Computed values

Compound	Space group	Theory	Remark	net spin moment [μ_B/atom]
LiInSe2	R-3m	HSE06 hybrid DFT	-	0.00
O4 Sc3	I4/mmm, tetragonal	r2SCAN meta-GGA	-	0.00
BiP2O6F	P42/mcm	r2SCAN+rVV10	-	0.00
Ag2TiSnO6	Pmmn	r2SCAN+rVV10	-	0.00
K2Mn2O3	P21/c	r2SCAN+U	-	0.00
P2 S6 Ti1	Fdd2, orthorhombic	r2SCANh	-	0.00
Cu2 O5 Se1	Fddd, orthorhombic	r2SCAN meta-GGA	-	0.00
Mo1 O5 Zn2	C2/m, monoclinic	r2SCAN meta-GGA	-	0.00
TaMoFe4Al2	P4/mmm	r2SCAN meta-GGA	-	0.00
Au7 Bi1 Cr1	Pmmn, orthorhombic	r2SCAN meta-GGA	-	0.00
Co3 Rh1 Si2	P4/nmm, tetragonal	r2SCAN meta-GGA	the magnetic order is undecided	0.50
Ca3 Cu2 Ru1	Pnma, orthorhombic	r2SCAN meta-GGA	-	0.00
cubic Ca2Sn	-	r2SCAN meta-GGA	-	0.00
Ag2 Mo1 Pt1 Te6	P3m1, trigonal	r2SCAN+rVV10	-	0.00
Ru1 Si3	C2/m, monoclinic	r2SCAN meta-GGA	-	0.00
SrOs2O6	P-31m	r2SCAN meta-GGA	-	0.00